Task: estimate the r2SCAN result for ordered Cs₁.₅K₀.₅AuP (#6).
Answer: formation energy -0.57 eV atom⁻¹

Q: What does HSE06+D3(BJ) give for Sc₃LuC₂Cl₄ (#6)?
A: The K_0 is 54 GPa.

Task: estimate the SCAN+rVV10 result for ordered Sn₀.₂₅Si₀.₂₅Ge₀.₅ (#25) (-1.6% uniaxial strain along [100]).
Answer: strain energy 2.368 meV per atom and σ (uniaxial, tension positive) -1.892 GPa

Task: estimate the r2SCAN result for Ge3S2Se (Cmcm).
Answer: V/N 21.4 Å³/atom

Q: What does PBEsol give for Nb₂TiN (#129)?
A: The lowest zone-centre optic mode frequency (negative when imaginary) is 82.59 cm⁻¹.

Task: estimate the r2SCAN result for SnIn₂ZnAs₄ (#121) (on the lattice of ZnIn2SnP4).
Answer: average nearest-neighbour interatomic distance 2.443 Å and average distance from the As site to its 4 nearest neighbors 2.506 Å

Task: estimate the HSE06+D3 result for ordered BiSeI₀.₅Br₀.₅ (#6) (+2.4% uniaxial strain along [001]) (remark: without LO-TO splitting).
Answer: highest-frequency Γ mode without LO–TO splitting 182 cm⁻¹

Q: What does HSE06 give for NaRb₅O₂Te (#123)?
A: The V/N is 35.8 Å³/atom.

Q: What does r²SCAN+SOC give for IrNbTaTi (#216)?
A: The formation energy is -0.54 eV atom⁻¹.

Q: What does r2SCAN give for In₃MgSr (#119)?
A: The ρ × λ parallel to the c axis is 45.77 10⁻¹⁶ Ω m².

Q: What does HSE06 give for α-SnBaP₂O₈?
A: The theoretical band gap is 5.97 eV.
When it is measured, the optical gap is 3.65 eV (UV absorption edge, UV-Vis absorption).

Task: estimate the AM05 result for ordered Hg₀.₂Zn₀.₈Se₀.₈Te₀.₂ (#44).
Answer: m_h* (harmonic average over directions) 0.139 m₀